DFT results

compound  case  functional  remark  result
bare W(110) slab  reaction C6H5* + H2 → C6H6 + H* at a full inhibitor layer of C6H6 (bound by C6H6 → C6H5* + ½ H2; 2.7 per nm²), lateral cell area 1.48 nm², under 10 Pa of gas  transition-state theory on r2SCAN+rVV10  this method missed its lab check on layers' densities and losses; a lower path may exist; the saddle may be that of another motion  k<sub>B</sub> T² d ln k/dT for the reaction from the adsorbed state at 250 °C 0.50 eV; log10 of the forward prefactor in s⁻¹ at 250 °C, with the adsorbed state as the initial state 11.2; log10[k(250 °C)/s⁻¹] for the adsorbed precursor state reacting 6.3; log10 of the reverse rate constant in s⁻¹ at 250 °C -0.7; log10 of the reaction probability per surface collision at 250 °C -12.7
amorphous Si3N4 with 4.3 NH2 and 4.3 NH per nm²  reaction Ru(acac)2(CO)2 → Ru(acac)2(CO)* + CO (Ru(acac)2(CO)2 = bis(acetylacetonato)dicarbonylruthenium), 2.33 nm² cell, gas at 10 Pa  transition-state theory on r2SCAN+rVV10  this method missed its lab check on sticking probabilities; its edge-sharing tetrahedra may be unusually reactive; one patch of a glass that a learned potential made; the saddle may be that of another motion; the slab has a lower form; with estimated vibrations  log10(net TOF / s⁻¹) at 150 °C, without competing reactions -17.3; log10(net TOF / s⁻¹) at 250 °C, without competing reactions -14.9; log10(net TOF / s⁻¹) at 350 °C, without competing reactions -13.3; log10(net TOF / s⁻¹) at 450 °C, without competing reactions -12.0
bare Ru(0001) slab  (1,3-cyclohexadiene)(methylcyclopentadienyl)iridium adsorbed, lateral cell area 1.01 nm², under 10 Pa of gas  transition-state theory on r2SCAN+rVV10  crowded by its periodic images; the adsorbed molecule has a nearly broken bond  log10 θ<sub>eq</sub> of the intact molecule at 250 °C, neglecting reactions 0.0
bare Cu(111)  tricarbonyl(trimethylenemethane)ruthenium adsorbed on a full inhibitor layer of 1,3-diisopropylimidazol-2-ylidene (bound by IiPr → IiPr*; 1.3 per nm²), less one molecule per cell,, 1.48 nm² cell, gas at 10 Pa  transition-state theory on optB88-vdW//r2SCAN+rVV10  not checked against measurements; with estimated vibrations  log10 θ<sub>eq</sub> of the intact molecule at 250 °C, neglecting reactions -8.5
bare (100) face of TiN  reaction [C6H5O3P]H* + Ru(EtCp)2 → [C6H5O3P]Ru(EtCp)* + EtCpH (Ru(EtCp)2 = bis(ethylcyclopentadienyl)ruthenium) at a full inhibitor layer of phenylphosphonic acid (bound by PhPO3H2 → PC6H6O3* + ½ H2; 4.5 per nm²), less one molecule per cell,, cell footprint 1.78 nm²  rev-vdW-DF2//r2SCAN+rVV10  not checked against measurements  energy of the adsorbed products relative to the separated reactants 2.24 eV; overall energy change of reaction from isolated reactants to isolated products 2.66 eV
amorphous MoO3 with 4.1 OH per nm² (a model of molybdenum's native oxide)  reaction [C5H5N]* + Ru(tmm)(CO)3 → [C5H5N]Ru(tmm)(CO)2* + CO (Ru(tmm)(CO)3 = tricarbonyl(trimethylenemethane)ruthenium) at a full inhibitor layer of pyridine (bound by pyridine → C5H4N* + H*; 2.0 per nm²), 1.46 nm² cell  HSE06-D3(BJ)//r2SCAN+rVV10  not checked against measurements; one patch of a glass that a learned potential made  overall energy change of reaction from isolated reactants to isolated products 1.30 eV
amorphous HfO2 with 6.7 OH per nm²  reaction O-H* + Si(nPr)Cl3 → O-Si(nPr)Cl2* + HCl (Si(nPr)Cl3 = trichloro(propyl)silane), 1.19 nm² cell, gas at 10 Pa  transition-state theory on r2SCAN+rVV10  not checked against measurements; one patch of a glass that a learned potential made; other bonds change too  k<sub>B</sub> T² d ln k<sub>des</sub>/dT for the gaseous product at 250 °C 0.23 eV; log10 of the pre-exponential of the product desorption step in s⁻¹ at 250 °C 15.0; log10 of the desorption rate constant of the gaseous product in s⁻¹ at 250 °C 12.8
model Ru native oxide: disordered RuO<sub>2</sub> overlayer on Ru(0001), 3.8 OH per nm²  reaction O-H* + Ru(EtCp)2 → O-Ru(EtCp)* + EtCpH (Ru(EtCp)2 = bis(ethylcyclopentadienyl)ruthenium), cell footprint 1.57 nm²  RPBE//r2SCAN+rVV10  not checked against measurements; its electronic state is in doubt; one patch of a glass that a learned potential made  energy of the adsorbed products relative to the separated reactants 1.56 eV; overall energy change of reaction from isolated reactants to isolated products 2.02 eV; reaction energy from the separated reactants to the separated products, with the surface annealed 1.56 eV; desorption energy E<sub>des</sub> of the gas-phase product 0.46 eV
bare Rh(111)  reaction Ru(tmm)(CO)3 → C7H5O3Ru* + H* (by C-H scission; Ru(tmm)(CO)3 = tricarbonyl(trimethylenemethane)ruthenium) at a full inhibitor layer of (dimethylamino)trimethylsilane (bound by SiMe3(NMe2) → SiC5H14N* + ½ H2; 2.0 per nm²), less one molecule per cell,, 0.99 nm² cell  r2SCAN+rVV10  r2SCAN+rVV10's magnetism here may be an artefact  TS bond length of the reacting C–H pair 1.54 Å; TS bond length of the reacting H–Rh pair 1.60 Å; TS bond length of the reacting C–Rh pair 2.02 Å
α-cristobalite SiO<sub>2</sub>(101) slab terminated with chlorine at 4.9 atoms/nm²  methoxo(methyl)bis(methylcyclopentadienyl)hafnium adsorbed, cell footprint 1.63 nm²  transition-state theory on r2SCAN+rVV10  not checked against measurements  lg(k<sub>des</sub>/s⁻¹), molecular desorption, T = 150 °C 12.0
w-CoO(0001) with a bridging OH density of 5.7 × 10¹⁴ cm⁻² (Co native oxide model)  reaction Ru(tmm)(CO)3 → Ru(tmm)(CO)2* + CO (Ru(tmm)(CO)3 = tricarbonyl(trimethylenemethane)ruthenium) at a full inhibitor layer of aniline (bound by aniline + OH* → C6H6N* + H2O; 3.6 per nm²), less one molecule per cell,, lateral cell area 1.40 nm², under 10 Pa of gas  transition-state theory on HSE06-D3(BJ)//r2SCAN+rVV10  not checked against measurements; from a constrained structure, not a true saddle; other bonds change too; with estimated vibrations  log10(net TOF / s⁻¹) at 150 °C, without competing reactions -17.7; log10(net TOF / s⁻¹) at 250 °C, without competing reactions -14.5; log10(net TOF / s⁻¹) at 350 °C, without competing reactions -12.2
bare Mo(110) slab  MoO2Cl2 adsorbed on a full inhibitor layer of hexanethiol (bound by HexSH → C6H13S* + ½ H2; 5.9 per nm²), cell footprint 1.54 nm²  transition-state theory on rev-vdW-DF2//r2SCAN+rVV10  not checked against measurements; it binds more strongly between the inhibitors; with estimated vibrations  lg(k<sub>des</sub>/s⁻¹), molecular desorption, T = 250 °C 12.3
bare Co(0001) slab  reaction Ru(EtCp)(dmpd) → C14H19Ru* + H* (by C-H scission; Ru(EtCp)(dmpd) = (2,4-dimethylpentadienyl)(ethylcyclopentadienyl)ruthenium), lateral cell area 0.84 nm², under 10 Pa of gas  transition-state theory on optB88-vdW//r2SCAN+rVV10  r2SCAN+rVV10 missed its lab check on sticking probabilities; a lower, reacted state exists; crowded by its periodic images; the saddle may be that of another motion  k<sub>B</sub> T² d ln k/dT for the reaction from the adsorbed state at 250 °C 0.51 eV; log10[k(250 °C)/s⁻¹] for the adsorbed precursor state reacting 8.0; log10 of the reverse rate constant in s⁻¹ at 250 °C 2.2; log10 of the reaction probability per surface collision at 250 °C 0.0
amorphous Al<sub>2</sub>O<sub>3</sub> film surface with an areal OH density of 7.2/nm²  reaction [C5H7O2]* + Mo(NMe2)4 → NMe2* + [C5H7O2]Mo(NMe2)3* (Mo(NMe2)4 = tetrakis(dimethylamido)molybdenum) at a full inhibitor layer of acetylacetone (enol) (bound by Hacac + OH* → C5H7O2* + H2O; 3.6 per nm²), lateral cell area 1.11 nm², under 10 Pa of gas  transition-state theory on rev-vdW-DF2//r2SCAN+rVV10  not checked against measurements; from a constrained structure, not a true saddle; one patch of a glass that a learned potential made; the slab has a lower form; the top may be a constrained point on the way into the layer; with estimated vibrations  log10[k(250 °C)/s⁻¹] for the adsorbed precursor state reacting -17.4
amorphous WO3 with 4.1 OH per nm² (a model of tungsten's native oxide), carrying the product of O-H* + Ru(EtCp)(dmpd) → O-Ru(EtCp)* + Hdmpd  H2 adsorbed, 1.46 nm² cell  r2SCAN+rVV10  one patch of a glass that a learned potential made; the precursor's own reaction is doubtful  adsorption-induced change in cell dipole moment, positive with the positive end outward 0.19 e Å; ΔE<sub>ZPE</sub> of adsorption 0.15 eV; ΔS<sub>ads</sub> (harmonic, 250 °C, 1 bar) -122 J/(mol K)
(NH<sub>2</sub> + H)/Si(100)-(2×1) (1 NH<sub>2</sub> and 1 H per dimer, all NH<sub>2</sub> on the same side of the row)  reaction [C4H9S]* + HfCl4 → Cl* + [C4H9S]HfCl3 at a full inhibitor layer of butanethiol (bound by BuSH + NH2* → C4H9S* + NH3; 3.4 per nm²), less one molecule per cell,, lateral cell area 1.18 nm², under 10 Pa of gas  transition-state theory on ωB97M-V//r2SCAN+rVV10  not checked against measurements; an unconfirmed saddle; the separated products may be too high; with estimated vibrations  log10(net TOF / s⁻¹) at 150 °C, without competing reactions -7.5; log10(net TOF / s⁻¹) at 250 °C, without competing reactions -2.2; log10(net TOF / s⁻¹) at 350 °C, without competing reactions -0.5
Si<sub>0.5</sub>Ge<sub>0.5</sub>(100) with OH on each dimer's Si and H on its Ge, on alternate sides of the row  bis(ethylcyclopentadienyl)ruthenium adsorbed on a full inhibitor layer of (dimethylamino)trimethylsilane (bound by SiMe3(NMe2) + H* → SiC3H9* + C2H7N; 3.3 per nm²), less one molecule per cell,, lateral cell area 1.22 nm², under 10 Pa of gas  transition-state theory on rev-vdW-DF2//r2SCAN+rVV10  not checked against measurements; one random arrangement of the alloy; with estimated vibrations  log10 θ<sub>eq</sub> of the intact molecule at 250 °C, neglecting reactions -7.1
hydroxylated rutile SnO<sub>2</sub> (110) slab with 4.7 terminal OH/nm² and 4.7 bridging OH/nm²  MoCl5 adsorbed on a full inhibitor layer of (dimethylamino)trimethylsilane (bound by SiMe3(NMe2) + H* → SiC3H9* + C2H7N; 2.3 per nm²), less one molecule per cell,, lateral cell area 1.29 nm², under 10 Pa of gas  transition-state theory on HSE06-D3(BJ)//r2SCAN+rVV10  not checked against measurements; sensitive to the slab's thickness; with estimated vibrations  log10 θ<sub>eq</sub> of the intact molecule at 400 °C, neglecting reactions -1.6
Cu2O(100) with 5.6 bridging OH per nm² (a model of copper's native oxide), carrying the product of O-H* + Ru(EtCp)(NC4H4) → O-Ru(EtCp)* + pyrrole  H2 adsorbed, cell footprint 1.43 nm²  r2SCAN+rVV10  the precursor's own reaction is doubtful  nearest-neighbor distance from the molecule's H to surface O 2.46 Å; net Bader charge on the adsorbed molecule -0.01 e